First-principles data

crystal	space group	system	functional	remark	result
gaseous GeCl3(NSi2H6)	-	name: trichloro(disilylamino)germane	binary-encounter-Bethe (BEB) theory on G0W0 levels//ωB97X-D3(BJ)	this method missed its lab check	peak electron-impact TICS 23.2 Å²
OH-terminated α-Al2O3(0001) with 15.3 bridging OH nm⁻²	-	band of the bend of OH bonded to two Al (mixed with the bend of OH bonded to two Al and Mo; the 4th highest in wavenumber of 7 such; one mode per cell) at the reacting site before the step O-H* + (O)2MoF4* → (O)3MoF3* + HF (earlier: MoF6 binds at O-H and loses F as HF, then the grafted group loses F as HF to another O-H), A_cell = 1.4 nm²	r²SCAN+rVV10	such values missed their lab check in r2SCAN+rVV10	harm. freq. 837 1/cm
dimerized Si(100) (2×1) fully covered by OH/H pairs, one per dimer, with the OH groups in line along one side of the row	-	surface Si atom (bonded to O and 2 Si, and to F of the adsorbate; 0.7 Å below the adsorbate-free surface's top heavy atom) beside reacted SF4 (split into F2S (with no bond to the surface) and 2 × F (on Si)), adsorbed at an areal density of 0.85/nm²	r²SCAN ΔSCF on r²SCAN+rVV10 geometries	its lab check passed, but had no case like this; the surface is metastable, as it has a lower form; other products may be lower	Si 2p3/2 binding energy (referenced to the vacuum level of the adsorbate-free surface, calibrated to one measured line) 105.61 eV; ΔEB(Si 2p3/2) relative to the substrate line 2.04 eV; initial-state contribution to the Si 2p3/2 core-level shift relative to the substrate peak 1.25 eV; core-hole screening contribution to the Si 2p3/2 BE shift relative to the substrate signal 0.79 eV
hydroxylated α-cristobalite SiO2(101) (single silanols, 4.9 OH/nm²)	-	reaction Sn-O-H* + Sn(NMe2)4 → Sn-O-Sn(NMe2)3* + HNMe2 (next cycle's ligand exchange; following O-H* + SnCl4 → O-SnCl3* + HCl and then O-SnCl3* + H2O → O-SnCl2(OH)* + HCl and then O-SnCl2(OH)* + H2O → O-SnCl(OH)2* + HCl and then O-SnCl(OH)2* + H2O → O-Sn(OH)3* + HCl; the grafted Sn is bonded to one O and one OH of the surface), lateral cell size 1.63 nm²	HSE06-D3(BJ)//r²SCAN+rVV10	r2SCAN+rVV10 missed its lab check on barriers; a barrierless path may exist; the starting surface has a lower form	forward barrier from the adsorbed state 0.24 eV; ΔETS (vs. separated reactants) -1.59 eV; reverse activation energy relative to the adsorbed products 0.88 eV; maximum rise in energy from any state to a later one on the full reaction and desorption profile 1.33 eV
bare Ru(0001) surface	-	band of the antisymmetric C-H stretch of CH2 bonded to C and three Ru (one mode per cell) at the reacting site before the step ZnEt* → Zn* + Et* (earlier: ZnEt2 dissociates at its bond to Et), A_cell = 1.0 nm²	rev-vdW-DF2	-	⟨d⟩ of the stretching bonds 1.164 Å
pre-reaction complex for the gas-phase abstraction reaction Zn(C2H5)2 + O → Zn(C2H4)(C2H5) + OH	-	on the triplet surface	PW6B95-D3(BJ)//ωB97X-D3(BJ)	not checked against measurements	ΔH(298 K) relative to separated reactants -121.0 kJ/mol
gaseous AsFBr	-	name: bromofluoroarsenic	G0W0@ωB97X-D3(BJ)//ωB97X-D3(BJ)	not checked against measurements	binding energy of occupied level 1, counted from the highest, with levels of like energy grouped 8.9 eV; binding energy of occupied level 2, counted from the highest, with levels of like energy grouped 11.3 eV; binding energy of occupied level 3, counted from the highest, with levels of like energy grouped 11.4 eV; binding energy of occupied level 4, counted from the highest, with levels of like energy grouped 11.8 eV; binding energy of occupied level 5, counted from the highest, with levels of like energy grouped 12.0 eV; binding energy of occupied level 6, counted from the highest, with levels of like energy grouped 12.1 eV
MgZnSe2	P-4m2	Ru on Mg's site, an ordered alloy	DD-RSH-CAM	-	photoluminescence linewidth at 300 K for recombination of a conduction-band electron with the defect in charge state +1 0.30 eV
an O vacancy with added 2 F near the interface of amorphous Al2O3 on SnO(001)	-	1.1 Å into the amorphous Al2O3 from interface 1	HISS	one site in one model; not checked against measurements	total energy gain from adding 2 free F atoms, charge state 0 throughout 12.45 eV; binding energy relative to 2 free F atoms (positive if bound), Fermi level at the VBM of SnO 12.45 eV; binding energy relative to 2 atomic F (positive if bound), Fermi level at the center of the SnO bandgap 12.45 eV; binding energy w.r.t. 2 gas-phase F atoms (positive when bound), Fermi level at the conduction band edge of SnO 12.45 eV
CO-precovered Ir(111) (7.8 CO per nm²) with adsorbed (CH3)2NNH2	-	lateral cell area: 1.03 nm²	r²SCAN+rVV10//rev-vdW-DF2	the same calculation in rev-vdW-DF2 missed its lab check on clean surfaces; the layer rearranges into a higher form than its reference, and a lower one may exist	E_ads (negative if bound) -1.57 eV; ΔE_ads relative to the clean surface (positive = weaker adsorption) 0.62 eV
elementary step SiHCl3* → SiCl3* + H* on the Si termination of NbSi2(10-12) at 5.2 nm⁻² I precoverage	-	lateral cell area: 1.53 nm²	harmonic transition-state theory on r²SCAN+rVV10//rev-vdW-DF2	the same calculation in rev-vdW-DF2 missed its lab check on clean surfaces' barriers; may be too fast, as any rise to the separated fragments isn't counted	log10(sr) at 300 °C, with sr the reactive sticking coefficient without blocking by the layer -7.8
dinickel silicide (Ni2Si)	Pnma	Ga_Si	RPBE on r²SCAN geometries	not checked against measurements	Ga impurity formation energy, referenced to bulk Ga and bulk Si 0.46 eV